Simulation summary

compound, symmetry, method, result
rhombohedral KPb₂BiTe, R3m, r2SCAN+rVV10, formation enthalpy -0.43 eV/atom
orthorhombic CdCl, Cmc2₁, r2SCAN+rVV10, calculated Eg (direct) 3.02 eV